| Compound | Space group | Method | Result |
|---|---|---|---|
| Rb4CeO4 | P-1 | r2SCAN | average atomic basin volume of rubidium from Bader analysis 28.0 Å3; average atomic basin volume of cerium from Bader analysis 20.8 Å3; average atomic basin volume of oxygen from Bader analysis 21.0 Å3 |
| CaSn5 | Immm, no. 71 | r2SCAN | lightness (L*) 90; a* (CIELAB colour) 1; CIE 1976 b* coordinate -1; CIE 1976 a,b chroma 1 |
| TaNbC | P3m1, no. 156 | r2SCAN | lightness (L*) 76; a* (CIELAB colour) 0.00; CIE 1976 b* coordinate 2; CIE 1976 a,b chroma 2 |
| TiTaAlC | P-6m2, no. 187 | r2SCAN | imaginary part of the interband dielectric function at 0.5 eV 29; imaginary part of the interband dielectric function at 0.75 eV 31; imaginary part of the interband dielectric function at 1 eV 32; imaginary part of the interband dielectric function at 1.25 eV 30; imaginary part of the interband dielectric function at 1.5 eV 23; imaginary part of the interband dielectric function at 2 eV 15 |
| MoCrRh2 | I4/mmm | r2SCAN | imaginary part of the interband dielectric function at 0.5 eV 101; imaginary part of the interband dielectric function at 0.75 eV 50; imaginary part of the interband dielectric function at 1 eV 52; imaginary part of the interband dielectric function at 1.25 eV 49; imaginary part of the interband dielectric function at 1.5 eV 42; imaginary part of the interband dielectric function at 2 eV 43 |
| BaNi2Ge2 | C2/m | r2SCAN | Fermi-level density of states 0.37 per eV per atom |
| BaIn2As2 | P2/m, no. 10 | r2SCAN+rVV10 | conduction-band density-of-states effective mass 0.13 m0; effective conduction band density of states (300 K) 1.2e+18 cm⁻³; energy separation to the next conduction band 0.23 eV; effective mass (holes) 0.35 m0; valence band DOS mass 0.46 m0; effective density of states at the valence band edge at room temperature 7.9e+18 cm⁻³ |
| HfZrON2 | I4mm | r2SCAN shifted to the HSE06 gap | refractive index at 589 nm (E ⊥ c) 2.42; refractive index nc at 589 nm 2.09 |
| Ru2FeSi | Fm-3m, no. 225 | r2SCAN | bulk modulus 270 GPa |
| La2Pt4ZnAl3 | P-4m2, no. 115 | r2SCAN | La 5d electron count per atom (filled states) 2.1; occupied La 5d band center relative to the Fermi level -2.76 eV; La 4f electron count per atom (filled states) 0.2; occupied La 4f band center relative to the Fermi level -2.22 eV; Pt 5d electron count per atom (filled states) 9.1; occupied Pt 5d band center relative to the Fermi level -3.73 eV |
| Ag7S2F2 | C2/m | r2SCAN | shortest Ag–F distance 2.31 Å; shortest Ag–S distance 2.36 Å |
| BaScMg4 | F-43m, no. 216 | r2SCAN | real permittivity ε′ at 633 nm 5.3; imaginary permittivity ε″ at 633 nm 13 |
| Hf2AgN | Cmcm, no. 63 | r2SCAN | real permittivity ε′ at 633 nm -2.2; imaginary permittivity ε″ at 633 nm 23 |
| Mg3MnTa3N8 | R-3m, no. 166 | r2SCAN | plasma frequency 2.74 eV; √⟨v_F²⟩ 4.44 ×10⁵ m/s; bulk resistivity × electron mean free path 30.2 ×10⁻¹⁶ Ω m²; lowest plasma frequency ωp 1.68 eV; maximum plasma frequency 3.14 eV; ρλ product along the best axis 23.4 ×10⁻¹⁶ Ω m² |
| C10H9ClCuN2O5 | C2/m, no. 12 | HSE06 | max abs(m) in Cu atomic spheres 0.73 μB |
| Sc3Hf3FeBi2 | P-62m, no. 189 | r2SCAN | D(EF) with spin-orbit interaction 0.40 per eV per atom |
| RbAuThTe3 | Cmcm, no. 63 | HSE06 | calculated Eg (direct) 1.57 eV; calculated energy gap including spin-orbit interaction 1.41 eV; calculated minimum direct band gap with spin-orbit coupling 1.44 eV |
| KV3Si2O9 | P63/mmc, no. 194 | r2SCAN+U | net spin moment 0.0 μB/atom |
| Ag3Zn4In | Pmma, no. 51 | r2SCAN | Ag 4d electron count per atom (filled states) 9.8; occupied Ag 4d band center relative to the Fermi level -5.43 eV; Zn 3d electron count per atom (filled states) 10; occupied Zn 3d band center relative to the Fermi level -7.92 eV; In 5s electron count per atom (filled states) 1.6; occupied In 5s band center relative to the Fermi level -6.19 eV |
| C3H6P2O3 | Pmn21 | r2SCAN+rVV10 | heat of formation -0.5 eV/atom |
| Pd7Pt2In3 | Fmmm | r2SCAN | Fermi-level density of states 0.41 per eV per atom |
| MgGa2V3O8 | C2/m, no. 12 | r2SCAN+U | partial DOS of Ga 4s states at EF per eV and Ga atom 0.001; partial DOS of Ga 4p states at EF per eV and Ga atom 0.002; partial DOS of V 3d states at EF per eV and V atom 0.11; partial DOS of O 2p states at EF per eV and O atom 0.006 |
| Cs2PtBr3Cl | Amm2, no. 38 | r2SCAN+rVV10 | size of the Cl NMR quadrupolar coupling CQ 37.9 MHz; highest Cl NQR frequency 19.0 MHz |
| V3Te4 | C2/m, no. 12 | r2SCAN | real permittivity ε′ at 633 nm 9.5; imaginary permittivity ε″ at 633 nm 7.6 |
| NaNpGeO5 | C2/c, no. 15 | r2SCAN | me* at 2° from c 5.0 m0; conduction-band effective mass 2° off the bc-plane normal 29 m0; conduction-band effective mass along b 49 m0 |
| CaAuGa | Imm2, no. 44 | r2SCAN | width of the hyperbolic frequency range 0.00 eV; mean imaginary part of the interband dielectric function from 800 to 2500 nm 25 |
| Ba2OsO6 | Fm-3m, no. 225 | r2SCAN | 11 component of the elastic stiffness tensor in Voigt notation 94.5 GPa; 12 component of the elastic stiffness tensor in Voigt notation 48.8 GPa; 44 component of the elastic stiffness tensor in Voigt notation 28.9 GPa |
| Fe4Pd5Cu | P4/mmm | r2SCAN | abs. cross section per particle volume (small sphere in water, 400–700 nm) 15 μm²/μm³; abs. cross section per particle volume (small sphere in water, 700–1350 nm) 5.0 μm²/μm³ |
| C16H6N4O4 | P21, no. 4 | r2SCAN+rVV10 | conduction-band effective mass along b 1.9 m0; me*[100] 2.8 m0 |
| C12H12CdI2N2 | C2/c, no. 15 | r2SCAN+rVV10 | modulus of rigidity 4.7 GPa; Young's modulus 12.5 GPa; Poisson's ratio 0.33; ρ 2.61 g/cm³; bulk modulus under hydrostatic loading 11.6 GPa; universal anisotropy index (5G_V/GR + KV/KR − 6) 5.2 |
| Ba2Au6ZnAl | R-3m, no. 166 | r2SCAN | 11 component of the elastic stiffness tensor in Voigt notation 105 GPa; 12 component of the elastic stiffness tensor in Voigt notation 56.1 GPa; 13 component of the elastic stiffness tensor in Voigt notation 53.8 GPa; 33 component of the elastic stiffness tensor in Voigt notation 86.8 GPa; 44 component of the elastic stiffness tensor in Voigt notation 16.9 GPa; 14 component of the elastic stiffness tensor in Voigt notation -10.3 GPa |
| Sr2AgIn6 | P-3m1, no. 164 | r2SCAN | imaginary part of the interband dielectric function at 3 eV 12; imaginary part of the interband dielectric function at 5 eV 3.4 |